First-principles data

| crystal | symmetry | measured | functional | formation energy [eV/atom] |
|---|---|---|---|---|
| Ag2In2TeSe3 | C2 | - | HSE06 | -0.51 |
| Ba$_6$Ga$_2$O | P2$_1$/c, No. 14 | - | HSE06 | -0.73 |
| GeBr$_2$F$_2$ | C2/c, No. 15 | - | r²SCAN+rVV10 | -1.60 |
| PaIn | P-6m2, No. 187 | - | r2SCAN | -0.13 |
| La$_4$ThSb$_5$ | I4/m, No. 87 | - | PBEsol | -1.21 |
| Ti$_3$GeO$_8$ | P-43m, No. 215 | - | r2SCAN | -2.81 |
| K$_3$NaW$_2$O$_8$ | C2/c, No. 15 | - | HSE06 | -2.19 |
| tetragonal PbBi$_2$Nb$_2$O$_9$ | - | - | r2SCAN | -2.13 |
| EuEr$_2$S$_4$ | Pnma, No. 62 | - | r2SCAN | -2.46 |
| Cu$_3$ScS$_3$ | R-3, No. 148 | - | HSE06 | -0.97 |
| Bi$_2$Mg$_4$O$_9$ | P-3c1, No. 165 | - | HSE06 | -1.85 |
| Ni$_4$FeS$_4$ | I-42m, No. 121 | - | r2SCAN | -0.41 |
| BiMoO$_4$ | Pnna, No. 52 | - | vdW-DF3-opt2 | -1.81 |
| ZrO$_2$ | Pca2$_1$, No. 29 | ZrO2 (phase not stated): formation enthalpy -1100.6 kJ/mol (298 K) | r2SCAN | -3.73 |
| Ca$_5$Si$_2$Sb | I4/mcm, No. 140 | - | PBEsol | -0.72 |
| CoIn | P4/nmm | - | PBEsol | 0.13 |
| Ti$_2$ZnIn | P4/mmm, No. 123 | - | r2SCAN | -0.28 |
| Sm$_2$TcAl$_3$ | P6$_3$/mmc, No. 194 | - | r2SCAN | -0.52 |
| OsAl$_3$ | P6$_3$/mmc, No. 194 | - | r2SCAN | -0.52 |
| Sr2Pd4Sn3 | Cmce | - | r2SCAN | -0.71 |
| Rb2Pt(CN)4 | Imma | - | HSE06 | -0.22 |
| BaSiP2 | C2/c | - | r2SCAN | -0.88 |
| GaAlN$_2$ | Pmc2$_1$, No. 26 | - | HSE06 | -1.03 |
| ReAl2 | Fddd | - | r2SCAN | -0.31 |